First-principles data

PBE+D3(BJ) gives K6ZnTe4 in P63mc an electron effective mass m* of 0.26 m0.